Simulation summary

formula; case; theory; remark; mean Mo nearest-neighbour bond length [Å]; smallest interatomic separation between Mo and its nearest neighbors (NN) [Å]; length of the longest bond between molybdenum and its nearest neighbours [Å]; shift of Mo away from its nominal lattice site [Å]; magnetic moment per impurity atom [μ_B]; mean bond distance between the atom to be replaced and its first neighbours in the perfect host crystal [Å]
molybdenum-doped P6₃mc ZnO with 2.08% substitution on the zinc sublattice (8.8×10²⁰ dopant atoms/cm³); periodic array of neutral dopants, at the undoped r2SCAN lattice, site symmetry 3m; r²SCAN; not checked against measurements; 1.945; 1.921; 2.017; 0.27; 2.02; 1.973
ZnO (hexagonal, P63mc) with 6.25% Mo occupancy on the Zn site (2.6×10²¹ cm⁻³); periodic array of neutral dopants, at the undoped r2SCAN lattice, site symmetry 3m; r²SCAN; not checked against measurements; 2.029; 2.023; 2.045; 0.25; 2.93; 1.973
C2/m β-Ga2O3 with 2.5% Mo substitution on the Ga sublattice (9.5×10²⁰ dopants/cm³); periodic array of neutral dopants, site beside 6 O, at the undoped r2SCAN lattice, site symmetry m; r²SCAN; not checked against measurements; 2.098; 2.066; 2.137; 0.03; 3; 1.998